First-principles data

With r²SCAN, we obtain for a Hf_Lu center in trigonal lutetium trihydride (1 in every 6 substituted) a substitution energy of 1.20 eV. With PBEsol, we obtain for In substituting for Au (site 3 of 4) in Au4Ga3Sb3 (P3m1) (1 in 12) a substitution energy of 0.84 eV. Calculations on a Si_Ir center in CoSb2-type iridium pernitride (1 in every 12 substituted) with PBEsol (remark: doubtful: the cell isn't fully relaxed) yield a substitution energy of -1.36 eV. With r2SCAN+D3(BJ)-ATM, we obtain for Cd substituting for Nb in A15 Nb3Si (Pm-3n) (1 in 24) a substitution energy of 1.11 eV. Calculations on a Sn_Al center in AlIn₃AsSb₃ (P3m1) (1 in every 4 substituted) with PBEsol yield a substitution energy of 0.41 eV. Calculations on an Y_Ta center (site 1 of 2) in Ta₄SrO₁₁ (P6₃22) (1 in every 8 substituted) with SevenNet-l3i5 (machine-learned potential) yield a substitution energy of 3.37 eV. Calculations on N substituting for P in Sc6P2Te3S (P-1) (1 in 6) with SG4 yield a substitution energy of 0.37 eV. Calculations on an Al_Ge center in monoclinic cobalt metagermanate (1 in every 8 substituted) with r²SCAN (remark: doubtful) yield a substitution energy of -3.50 eV. With HSE06, we obtain for a P_S center in AgSO₄ (silver(II) sulfate) (P-1) (1 in every 6 substituted) (remark: doubtful: it includes the strain energy of another functional's geometry) a substitution energy of -1.78 eV. Calculations on Ge substituting for In in Y4InSnC2 (P-6m2) (1 in 4) with HSE06 (remark: doubtful) yield a substitution energy of -0.28 eV. Calculations on a Ge_In center (site 2 of 3) in Al₂GaIn₃As₆ (Cm) (1 in every 9 substituted) with PBEsol yield a substitution energy of 1.02 eV. Calculations on Sb substituting for Te (site 1 of 2) in YSc2In3Te6 (C2/m) (1 in 18) with r²SCAN yield a substitution energy of 0.99 eV.